{"formula": "BST50", "sg": "No. 123", "xc": "GLLB-SC", "mean electron effective mass [electron masses]": 0.76}
{"formula": "SrCaSn₂O₆", "sg": "No. 225", "case": "at a pressure of 5 GPa", "xc": "revTPSS", "mean electron effective mass [electron masses]": 0.22}
{"formula": "tetragonal perovskite PTO", "xc": "PBE", "remark": "doubtful", "mean electron effective mass [electron masses]": 1.05}
{"formula": "ScGe2SbTe5", "sg": "P3m1", "xc": "rev-vdW-DF2", "remark": "doubtful", "mean electron effective mass [electron masses]": 0.25}
{"formula": "PbSrTi₂O₆", "sg": "No. 123", "xc": "revPBE", "remark": "doubtful", "mean electron effective mass [electron masses]": 0.64}
{"formula": "Sr₂ZrPbO₆", "sg": "No. 225", "xc": "r²SCAN", "mean electron effective mass [electron masses]": 0.38}
{"formula": "SnGeSi₄N₈", "sg": "No. 6", "case": "biaxially strained by -3% in the (001) plane", "xc": "PBEsol", "mean electron effective mass [electron masses]": 0.49}
{"formula": "Sr₂BiNbO₆", "sg": "No. 25", "xc": "PBE", "mean electron effective mass [electron masses]": 1.81}
{"formula": "GaAl3O6", "sg": "R3", "case": "+1% uniaxial strain along [11-20]", "xc": "PBEsol", "mean electron effective mass [electron masses]": 0.37}
{"formula": "HfZrSnS₆", "sg": "No. 156", "case": "at the lattice parameters of HfZrSnSe₆", "xc": "PBE+D3(BJ)", "mean electron effective mass [electron masses]": 0.62}
{"formula": "β-silicon nitride", "case": "biaxially strained by +1% in the (11-20) plane", "xc": "LDA", "mean electron effective mass [electron masses]": 0.49, "measured": "Si3N4 (amorphous): electron mass 0.5 m_e (film, approximate value)"}
{"formula": "titanium dioxide", "sg": "No. 180", "xc": "PBEsol", "mean electron effective mass [electron masses]": 1.15, "measured": "TiO2 (anatase, I41/amd): electron mass 1 m_e (approximate)"}
{"formula": "W3MoS8", "sg": "P-6m2", "xc": "GFN1-xTB (tight binding)", "remark": "doubtful: it relaxed to a cell whose proportions differ from the given one's by over 8%", "mean electron effective mass [electron masses]": 0.89}
{"formula": "Cd4Zn2Se3Te3", "sg": "Cm", "case": "-3.6% uniaxial strain along [010]", "xc": "PBE+D3", "mean electron effective mass [electron masses]": 0.06}
{"formula": "cadmium fluoride", "case": "2D slab, +1% equibiaxial in-plane strain", "xc": "PBE", "mean electron effective mass [electron masses]": 0.55}
{"formula": "BaAlSiH", "sg": "No. 156", "case": "biaxially strained by -0.5% in the (0001) plane", "xc": "rSCAN", "mean electron effective mass [electron masses]": 0.29}
{"formula": "Sc₇InN₈", "sg": "No. 12", "case": "(010) biaxial strain, ε∥ = +1%, ε⊥ = 0", "xc": "PBEsol", "mean electron effective mass [electron masses]": 0.26}
{"formula": "Ba₃ZrTi₂O₉", "sg": "No. 38", "xc": "PBE+U", "mean electron effective mass [electron masses]": 0.76}
{"formula": "YScGaN₃", "sg": "No. 12", "xc": "r²SCAN", "mean electron effective mass [electron masses]": 0.40}
{"formula": "BiCl3", "sg": "P-31m", "xc": "PBE+D3(BJ)", "mean electron effective mass [electron masses]": 0.74}
{"formula": "In₂PBr", "sg": "No. 160", "xc": "PBE+D3(BJ)", "mean electron effective mass [electron masses]": 0.19}
{"formula": "GST124", "sg": "No. 160", "xc": "rev-vdW-DF2", "remark": "doubtful: the gap is so narrow that the bands may be inverted", "mean electron effective mass [electron masses]": 0.12}
{"formula": "hafnium silicate", "sg": "No. 65", "xc": "r²SCAN", "mean electron effective mass [electron masses]": 0.56}
{"formula": "Hf₃TiS₈", "sg": "No. 164", "xc": "LDA (VWN)", "remark": "doubtful", "mean electron effective mass [electron masses]": 1.09}
{"formula": "InScAl₂N₄", "sg": "No. 8", "xc": "PBEsol", "mean electron effective mass [electron masses]": 0.26}
{"formula": "Pb₂LaNbO₆", "sg": "No. 12", "case": "biaxially strained by +1% in the (010) plane", "xc": "PBE", "mean electron effective mass [electron masses]": 0.38}
{"formula": "In₂Al₂P₃As", "sg": "No. 6", "case": "at the lattice parameters of In₂Al₂P₃Sb", "xc": "PBEsol", "mean electron effective mass [electron masses]": 0.08}
{"formula": "BTO", "sg": "No. 221", "case": "at the lattice parameters of PbTiO₃", "xc": "PBE", "mean electron effective mass [electron masses]": 0.59, "measured": "BaTiO3 (P4mm): electron mass 6.5 m_e (n-type)"}
{"formula": "hexagonal boron nitride", "case": "-2% uniaxial deformation along [11-20]", "xc": "r²SCAN", "mean electron effective mass [electron masses]": 0.55}
{"formula": "GeSi₇", "sg": "No. 160", "xc": "PBE", "mean electron effective mass [electron masses]": 0.27}
{"formula": "W3MoS4Se4", "sg": "Pm", "case": "+0.75% uniaxial strain along [010]", "xc": "LDA", "remark": "doubtful", "mean electron effective mass [electron masses]": 0.65}
{"formula": "LiHTa₂O₆", "sg": "No. 146", "xc": "PBEsol", "remark": "doubtful", "mean electron effective mass [electron masses]": 1.39}